DFT results

formula, space group, system, method, remark, result, lab value
RuNiAl2, No. 123, +0.8% strain applied along the [001] axis, DFT-r2SCAN, -, average volume per atom 12.6 Å³ per atom, -
Sc2Ti2O7, No. 227, -, DFT-r2SCAN, -, formation energy from the elements -3.53 eV atom⁻¹, -
Ba2SnTiO6, No. 123, -1% equibiaxial strain in (110), DFT-PBEsol, -, out-of-plane strain ε⊥ for the (110) orientation 0.629 %, -
W3Ag, No. 166, -, DFT-PBEsol, -, density of states within about 0.2 eV of the Fermi energy 0.575 states/eV per atom; average Fermi velocity 4.760 10⁵ m/s; in-plane Drude plasma frequency 5.375 eV; (ρλ)_avg over directions 10.05 10⁻¹⁶ Ω m²; ab-plane ρ × λ 9.962 10⁻¹⁶ Ω m²; ρλ along the c-axis 10.23 10⁻¹⁶ Ω m², -
Sr2PbNbO6, No. 123, lattice fixed to that of Sr2TiNbO6, rSCAN, -, density of states within about 0.2 eV of the Fermi energy 0.240 states/eV per atom, -
Si2GeO6, C222, -1% uniaxial strain along [100], PBEsol+D3, -, calculated band-gap energy 4.47 eV, -
ReWS2Se2, No. 187, -1% strain applied along the [1-100] axis, PBE+D3(BJ), -, a-axis lattice constant 3.130 Å; cell parameter along the c axis 12.66 Å; calculated density 9.104 g/cc; mean nearest-neighbor separation 2.467 Å; minimum first-shell distance around W 2.403 Å; maximum distance from W to its first-shell neighbors 2.409 Å, -
PbCdTe2, No. 187, -, r2SCAN+rVV10, -, calculated density 5.768 g/cc; mean nearest-neighbor separation 2.890 Å; a-axis lattice constant 4.534 Å; cell parameter along the c axis 18.59 Å; average distance from the Te site to its first coordination shell 2.914 Å, -
α-elemental tin, -, -1.6% strain applied along the [001] axis, DFT-PBE, -, calculated density 5.376 g/cc; mean nearest-neighbor separation 2.877 Å; minimum first-shell distance around Sn 2.877 Å; maximum distance from Sn to its first-shell neighbors 2.877 Å; average transverse strain 0.537 %, "unstrained Sn (grey, Fd-3m): density 5770 kg/m³, or 5.77 g/cm³ (298 K)"
CrGa4, Im-3m, -, DFT (LDA), -, density of states within about 0.4 eV of the Fermi energy 0.135 states/eV per atom, -
WMoC2, No. 25, -, SevenNet-l3i5 (machine-learned potential), -, formation energy from the elements -0.20 eV atom⁻¹, -
HfSiO4 (hafnium(IV) silicate), No. 166, "+1.5% equibiaxial strain in (0001), other strain components zero", PET-MAD-S 1.6 (machine-learned potential), -, strain energy Es 7.385 meV/atom; half-trace of the in-plane stress tensor (compression negative) 3.367 GPa, -
YVO3, No. 74, -1% strain applied along the [010] axis, DFT-PBEsol, -, a-axis lattice constant 5.373 Å; b 7.606 Å; cell parameter along the c axis 5.377 Å; calculated density 5.678 g/cc; mean nearest-neighbor separation 2.017 Å; minimum first-shell distance around O 1.962 Å, -
W3ReS4Se4, P-6m2, -, PBE+D3(BJ), -, magnetic moment 0.04 μ_B/atom, -
ramsdellite MnO2, Pnma, -, revTPSS, -, calculated band-gap energy 1.11 eV, "MnO2 (β): band gap 0.26 eV (thermal gap from intrinsic conduction, intrinsic conductivity vs temperature)"
trigonal platinum dibismuthide, No. 157, -, r2SCAN+D3(BJ), -, density of states within about 0.4 eV of the Fermi energy 0.386 states/eV per atom, -
Sn2Al, No. 139, -, PET-OMat-S (machine-learned potential), -, lowest optical phonon frequency at Γ (imaginary shown as negative) 43.80 cm⁻¹, -
VFe, No. 221, -, DFT-PBE, -, density of states within about 0.2 eV of the Fermi energy 1.155 states/eV per atom; average Fermi velocity 3.140 10⁵ m/s; spin polarisation in the vicinity of the Fermi level 56.70 %; maximum site-projected spin moment 1.314 μB, "ordered moment 0.91 μB (for Fe, ordered alloy, average Fe moment)"
Ti2CGe MAX phase, P63/mmc, +3% uniaxial strain along [0001], DFT-r2SCAN, doubtful, density of states within about 0.2 eV of the Fermi energy 0.394 states/eV per atom, -
ScPb2TaO6, No. 38, +2.4% equibiaxial strain in (010), DFT-PBEsol, -, lowest optical phonon frequency at Γ (imaginary shown as negative) 46.31 cm⁻¹, -
Ba3HfTi2O9, No. 25, -, PBE0, -, calculated band-gap energy 4.36 eV, -
Zn2PbO4, Fd-3m, -, DFT-PBE, -, average volume per atom 12.6 Å³ per atom, -
Ru2NiSi6, No. 139, -, PET-OMat-S (machine-learned potential), -, Hill-averaged shear modulus GH 30.42 GPa; polycrystalline Young's modulus (Hill) 85.97 GPa; C11 192.5 GPa; C12 141.4 GPa; C13 154.7 GPa; C33 194.9 GPa, -
MgSnN2 (magnesium tin nitride), No. 156, -, r2SCAN+D3(BJ), -, average volume per atom 13.9 Å³ per atom, -